Computed values

Crystal; Functional; Remark; Result
Bi(0001) on Zr-ended CaZrO3(010) (orthorhombic perovskite structure); r2SCAN+rVV10 with HSE06 band edges; -; n-type SBH 2.93 eV
cubic SiC₂N₄ (111) covered by hexagonal beryllium (0001); r2SCAN+rVV10 with HSE06 band edges; this method failed a lab check: a barrier's change between two metals on one substrate; "n-type SBH 2.44 eV; p-type SBH 3.12 eV"
calcium tungstate (001)–rhodium (001) interface; r2SCAN+rVV10 with HSE06 band edges; -; n-type SBH 1.93 eV
orthorhombic ScAlN₂ (110) [wurtzite (10-10)] covered by cubic hafnium carbide (100), fit 2; r2SCAN+rVV10 with HSE06 band edges; this method failed a lab check: a barrier's change between two metals on one substrate; "n-type SBH 2.46 eV; p-type SBH 1.75 eV"
tetragonal niobium dioxide (100) covered by bcc molybdenum (110); r2SCAN+rVV10 with HSE06 band edges; this method failed a lab check: a barrier's change between two metals on one substrate; "n-type SBH 0.336 eV; p-type SBH 1.18 eV"
bixbyite-type indium oxide (110)–platinum (111) interface; r2SCAN+rVV10 with HSE06 band edges; -; n-type SBH 0.208 eV
calcium tungstate (112)–gold (111) interface; r2SCAN+rVV10 with HSE06 band edges; -; n-type SBH 2.12 eV
tetragonal strontium disulfide (112) covered by fcc copper (100); r2SCAN+rVV10 with HSE06 band edges; this method failed a lab check: a barrier's change between two metals on one substrate; "n-type SBH 1.35 eV; p-type SBH 1.02 eV"
rhombohedral RbLuSe₂ (0001) covered by tetragonal zirconium monosulfide (001); r2SCAN+rVV10 with HSE06 band edges; this method failed a lab check: a barrier's change between two metals on one substrate; "n-type SBH 2.64 eV; p-type SBH 0.0162 eV"
InGaP₂ (110)–gold interface; r2SCAN with HSE06 band edges; "this method failed a lab check: a barrier's change between two contacts on one III–V crystal; this method failed a lab check: a barrier's change between two nitrides or other such compounds on Si or Ge"; "n-type SBH 1.08 eV; p-type SBH 0.654 eV"
orthorhombic silicon diselenide (100) covered by fcc copper (111), fit 4; r2SCAN+rVV10 with HSE06 band edges; this method failed a lab check: a barrier's change between two metals on one substrate; "n-type SBH 0.517 eV; p-type SBH 2.14 eV"
orthorhombic Sr₂PdO₃ (001) covered by bcc tungsten (110), fit 2; r2SCAN+rVV10 with HSE06 band edges; this method failed a lab check: a barrier's change between two metals on one substrate; "n-type SBH 0.943 eV; p-type SBH 1.09 eV"
a-Al₀.₉La₀.₁O₀.₉₁N₀.₃₉ on gallium nitride; r2SCAN with hybrid band edges; "a learned potential made the glass; this method failed a lab check: barrier for electrons"; electron tunneling barrier 2.11 eV
cubic calcium oxide (100) covered by cubic ScPt (110); r2SCAN+rVV10 with HSE06 band edges; this method failed a lab check: a barrier's change between two metals on one substrate; "n-type SBH 1.35 eV; p-type SBH 3.96 eV"
monoclinic germanium disulfide (001) covered by hexagonal zirconium (101̄0), fit 2; r2SCAN+rVV10 with HSE06 band edges; this method failed a lab check: a barrier's change between two metals on one substrate; "n-type SBH 1.38 eV; p-type SBH 2.08 eV"
Fm-3m Ag(111) on P63mc MgTe(11-20), fit 2; r2SCAN+rVV10 with HSE06 band edges; this method failed a lab check: a barrier's change between two metals on one substrate; "n-type SBH 1.51 eV; p-type SBH 1.60 eV"